We ran HSE06 + SOC on P for Si in plane 1 (site 3, with 6 Ti and 2 Si as neighbours) at a contact of amorphous Ti0.50Si0.50 on Si, sample 11 and found that its segregation energy from the bulk is -1.10 eV and its shift of the electron barrier is -0.043 eV.
When B for Si in plane 2 (site 5, with 4 Si as neighbours) at a contact of amorphous Ti0.50Si0.50 on Si, wide sample 6 is calculated with HSE06 (our DFT code, unrelaxed), the segregation energy from the bulk is -0.84 eV and the shift of the electron barrier is 0.196 eV.
When As for Si in the film (site 11, with 5 Ti and 2 Si as neighbours) at a contact of amorphous Ti0.50Si0.50 on Si, sample 6 is calculated with r2SCAN (VASP, relaxed, cutoff ev: 420, datasets: semicore), the segregation energy from the bulk is -0.18 eV, the shift of the electron barrier is -0.001 eV and the volume added by the dopant is 1.90 Å³.
We ran HSE06 + SOC on the Si<sub>0.5</sub>Ge<sub>0.5</sub>/amorphous Ti<sub>0.50</sub>(Si,Ge)0.50 interface (sample 1) with P in place of Si at site 1 of layer 3 (neighboring atoms: 2 Ge and 2 Si) and found that its segregation energy from the bulk is -0.61 eV and its shift of the electron barrier is -0.629 eV.
When a-Ni<sub>0.50</sub>Si<sub>0.50</sub>/Si interface model 4 with Sb_Si in plane 5 (site 3, 4 Si in the first shell) is calculated with HSE06 + SOC, the segregation energy from the bulk is -0.61 eV and the shift of the electron barrier is -1.469 eV.
When Al for Si in plane 3 (site 1, with 4 Si as neighbours) at a contact of amorphous Ti0.50Si0.50 on Si, sample 11 is calculated with r2SCAN (VASP, relaxed, cells: 2), the segregation energy from the bulk is -0.66 eV, the shift of the electron barrier is 0.224 eV and the volume added by the dopant is 1.64 Å³.
When C for Ge in plane 3 (site 5, with 2 Ge and 2 Si as neighbours) at a contact of amorphous Ti0.50(Si,Ge)0.50 on Si0.5Ge0.5, wide sample 9 is calculated with HSE06 + SOC, the segregation energy from the bulk is -0.23 eV and the shift of the electron barrier is -0.035 eV.
When S for Si in plane 4 (site 1, with 1 Ge and 3 Si as neighbours) at a contact of amorphous Ti0.33(Si,Ge)0.67 on Si0.5Ge0.5, sample 4 is calculated with r2SCAN (VASP, relaxed), the segregation energy from the bulk is -0.34 eV, the shift of the electron barrier is -0.462 eV and the volume added by the dopant is 6.11 Å³.